{"compound": "Al3CuP2Se2", "space_group": "P-4m2", "method": "PBEsol", "elastic modulus C13 [GPa]": 63.00, "elastic modulus C33 [GPa]": 109.8, "elastic modulus C44 [GPa]": 45.36, "Voigt-Reuss-Hill Poisson ratio ν_VRH": 0.305, "polycrystalline longitudinal elastic wave velocity vl [km s⁻¹]": 5.907, "polycrystalline shear wave velocity [km s⁻¹]": 3.131}
{"compound": "Pt3In", "space_group": "I4/mmm", "method": "r²SCAN", "elastic modulus C13 [GPa]": 195.4, "elastic modulus C33 [GPa]": 261.5, "elastic modulus C44 [GPa]": 67.45, "Voigt-Reuss-Hill Poisson ratio ν_VRH": 0.388, "polycrystalline longitudinal elastic wave velocity vl [km s⁻¹]": 3.983, "polycrystalline shear wave velocity [km s⁻¹]": 1.707}
{"compound": "BiZr2As", "space_group": "R-3m", "method": "AM05", "elastic modulus C13 [GPa]": 83.69, "elastic modulus C33 [GPa]": 153.0, "elastic modulus C44 [GPa]": 79.22, "Voigt-Reuss-Hill Poisson ratio ν_VRH": 0.289, "polycrystalline longitudinal elastic wave velocity vl [km s⁻¹]": 4.505, "polycrystalline shear wave velocity [km s⁻¹]": 2.455}
{"compound": "Al3Ni5", "space_group": "P3m1", "method": "PBEsol", "elastic modulus C13 [GPa]": 101.8, "elastic modulus C33 [GPa]": 318.8, "elastic modulus C44 [GPa]": 53.28, "maximum local spin moment [Bohr magnetons]": 0.635, "Voigt-Reuss-Hill Poisson ratio ν_VRH": 0.339, "polycrystalline longitudinal elastic wave velocity vl [km s⁻¹]": 5.997}
{"compound": "PbBeN2", "space_group": "I-42d", "method": "r²SCAN", "elastic modulus C13 [GPa]": 105.5, "elastic modulus C33 [GPa]": 211.6, "elastic modulus C44 [GPa]": 111.5, "Voigt-Reuss-Hill Poisson ratio ν_VRH": 0.257, "polycrystalline longitudinal elastic wave velocity vl [km s⁻¹]": 5.501, "polycrystalline shear wave velocity [km s⁻¹]": 3.144}
{"compound": "CuPt4CoRu2", "space_group": "P4/mmm", "method": "rVV10", "elastic modulus C13 [GPa]": 167.8, "elastic modulus C33 [GPa]": 313.5, "elastic modulus C44 [GPa]": 110.5, "maximum local spin moment [Bohr magnetons]": 1.959, "MAE (positive for easy axis) [meV atom⁻¹]": -0.267, "MAE per unit volume (positive for easy-axis anisotropy) [MJ/m³]": -2.907}
{"compound": "Sc2InTe", "space_group": "R-3m", "method": "r²SCAN", "elastic modulus C13 [GPa]": 54.27, "elastic modulus C33 [GPa]": 99.14, "elastic modulus C44 [GPa]": 53.79, "Voigt-Reuss-Hill Poisson ratio ν_VRH": 0.298, "polycrystalline longitudinal elastic wave velocity vl [km s⁻¹]": 4.335, "polycrystalline shear wave velocity [km s⁻¹]": 2.324}
{"compound": "KYS2", "space_group": "P63/mmc", "method": "PBEsol", "elastic modulus C13 [GPa]": 23.99, "elastic modulus C33 [GPa]": 79.44, "elastic modulus C44 [GPa]": 25.92, "Voigt-Reuss-Hill Poisson ratio ν_VRH": 0.240, "polycrystalline longitudinal elastic wave velocity vl [km s⁻¹]": 5.174, "polycrystalline shear wave velocity [km s⁻¹]": 3.024}
{"compound": "Lu6O6SeS2", "space_group": "P-31m", "method": "r²SCAN", "elastic modulus C13 [GPa]": 83.27, "elastic modulus C33 [GPa]": 228.2, "elastic modulus C44 [GPa]": 87.05, "Voigt-Reuss-Hill Poisson ratio ν_VRH": 0.265, "polycrystalline longitudinal elastic wave velocity vl [km s⁻¹]": 5.068, "polycrystalline shear wave velocity [km s⁻¹]": 2.865}
{"compound": "LaCoSiP", "space_group": "P4/nmm", "system": "on the lattice of LaIrSiP", "method": "PBEsol", "elastic modulus C13 [GPa]": 37.37, "elastic modulus C33 [GPa]": 92.04, "elastic modulus C44 [GPa]": 33.32, "maximum local spin moment [Bohr magnetons]": 0.416, "Voigt-Reuss-Hill Poisson ratio ν_VRH": 0.235, "polycrystalline longitudinal elastic wave velocity vl [km s⁻¹]": 4.831}
{"compound": "NiCa2O3F", "space_group": "P4/nmm", "method": "r²SCAN", "elastic modulus C13 [GPa]": 90.87, "elastic modulus C33 [GPa]": 202.8, "elastic modulus C44 [GPa]": 40.54, "maximum local spin moment [Bohr magnetons]": 0.837, "Voigt-Reuss-Hill Poisson ratio ν_VRH": 0.319, "polycrystalline longitudinal elastic wave velocity vl [km s⁻¹]": 7.023}
{"compound": "Pt2ScY", "space_group": "P4/mmm", "method": "PBEsol", "elastic modulus C13 [GPa]": 115.6, "elastic modulus C33 [GPa]": 192.0, "elastic modulus C44 [GPa]": 46.44, "Voigt-Reuss-Hill Poisson ratio ν_VRH": 0.363, "polycrystalline longitudinal elastic wave velocity vl [km s⁻¹]": 4.062, "polycrystalline shear wave velocity [km s⁻¹]": 1.885}
{"compound": "Bi2Cu3K2Rb", "space_group": "R-3m", "method": "r²SCAN", "elastic modulus C13 [GPa]": 13.36, "elastic modulus C33 [GPa]": 35.01, "elastic modulus C44 [GPa]": 15.30, "Voigt-Reuss-Hill Poisson ratio ν_VRH": 0.272, "polycrystalline longitudinal elastic wave velocity vl [km s⁻¹]": 2.544, "polycrystalline shear wave velocity [km s⁻¹]": 1.424}
{"compound": "CoRh2Nb", "space_group": "P4/mmm", "method": "PBEsol", "elastic modulus C13 [GPa]": 201.3, "elastic modulus C33 [GPa]": 426.5, "elastic modulus C44 [GPa]": 184.7, "Voigt-Reuss-Hill Poisson ratio ν_VRH": 0.263, "polycrystalline longitudinal elastic wave velocity vl [km s⁻¹]": 6.577, "polycrystalline shear wave velocity [km s⁻¹]": 3.731}
{"compound": "Bi2NiRuHf2", "space_group": "I-42d", "method": "PBEsol", "elastic modulus C13 [GPa]": 87.51, "elastic modulus C33 [GPa]": 222.4, "elastic modulus C44 [GPa]": 56.04, "Voigt-Reuss-Hill Poisson ratio ν_VRH": 0.302, "polycrystalline longitudinal elastic wave velocity vl [km s⁻¹]": 4.111, "polycrystalline shear wave velocity [km s⁻¹]": 2.188}
{"compound": "PdAuSb2", "space_group": "P-3m1", "system": "at 2 GPa", "method": "WC", "elastic modulus C13 [GPa]": 82.62, "elastic modulus C33 [GPa]": 185.3, "elastic modulus C44 [GPa]": 28.27, "Voigt-Reuss-Hill Poisson ratio ν_VRH": 0.415, "polycrystalline longitudinal elastic wave velocity vl [km s⁻¹]": 3.676, "polycrystalline shear wave velocity [km s⁻¹]": 1.400}
{"compound": "MnCo2Mg3", "space_group": "P4/mmm", "system": "on the lattice of MnCo2Tl3", "method": "HSE06", "elastic modulus C13 [GPa]": 5.27, "elastic modulus C33 [GPa]": 16.54, "elastic modulus C44 [GPa]": 19.29, "maximum local spin moment [Bohr magnetons]": 4.844, "Voigt-Reuss-Hill Poisson ratio ν_VRH": 0.072, "polycrystalline longitudinal elastic wave velocity vl [km s⁻¹]": 3.731}
{"compound": "ordered Zr0.5Ti0.5PdSi", "space_group": "P-4m2", "method": "N12", "elastic modulus C13 [GPa]": 129.3, "elastic modulus C33 [GPa]": 214.6, "elastic modulus C44 [GPa]": 74.79, "Voigt-Reuss-Hill Poisson ratio ν_VRH": 0.332, "polycrystalline longitudinal elastic wave velocity vl [km s⁻¹]": 5.998, "polycrystalline shear wave velocity [km s⁻¹]": 3.011}
{"compound": "ZnCu2Ni2", "space_group": "R-3m", "method": "PBEsol", "elastic modulus C13 [GPa]": 104.5, "elastic modulus C33 [GPa]": 304.4, "elastic modulus C44 [GPa]": 53.61, "maximum local spin moment [Bohr magnetons]": 0.395, "Voigt-Reuss-Hill Poisson ratio ν_VRH": 0.334, "polycrystalline longitudinal elastic wave velocity vl [km s⁻¹]": 5.331}
{"compound": "Ni5Co", "space_group": "P4/mmm", "method": "PBEsol", "elastic modulus C13 [GPa]": 181.8, "elastic modulus C33 [GPa]": 334.0, "elastic modulus C44 [GPa]": 156.0, "maximum local spin moment [Bohr magnetons]": 1.711, "Voigt-Reuss-Hill Poisson ratio ν_VRH": 0.288, "polycrystalline longitudinal elastic wave velocity vl [km s⁻¹]": 6.429}
{"compound": "LaHI2", "space_group": "R3m", "method": "r²SCAN+D3(BJ)", "elastic modulus C13 [GPa]": 6.29, "elastic modulus C33 [GPa]": 26.91, "elastic modulus C44 [GPa]": 6.29, "Voigt-Reuss-Hill Poisson ratio ν_VRH": 0.240}
{"compound": "HgCdBeSe3", "space_group": "P3m1", "method": "r²SCAN", "elastic modulus C13 [GPa]": 41.74, "elastic modulus C33 [GPa]": 116.2, "elastic modulus C44 [GPa]": 16.21, "Voigt-Reuss-Hill Poisson ratio ν_VRH": 0.363, "polycrystalline longitudinal elastic wave velocity vl [km s⁻¹]": 3.554, "polycrystalline shear wave velocity [km s⁻¹]": 1.650}
{"compound": "BiSc2S", "space_group": "R-3m", "method": "PBEsol", "elastic modulus C13 [GPa]": 72.55, "elastic modulus C33 [GPa]": 128.2, "elastic modulus C44 [GPa]": 62.41, "Voigt-Reuss-Hill Poisson ratio ν_VRH": 0.298, "polycrystalline longitudinal elastic wave velocity vl [km s⁻¹]": 4.567, "polycrystalline shear wave velocity [km s⁻¹]": 2.450}
{"compound": "Mn4C2PSe", "space_group": "P-6m2", "method": "r²SCAN", "elastic modulus C13 [GPa]": 75.96, "elastic modulus C33 [GPa]": 236.4, "elastic modulus C44 [GPa]": 75.14, "maximum local spin moment [Bohr magnetons]": 2.919, "Voigt-Reuss-Hill Poisson ratio ν_VRH": 0.241, "polycrystalline longitudinal elastic wave velocity vl [km s⁻¹]": 5.870}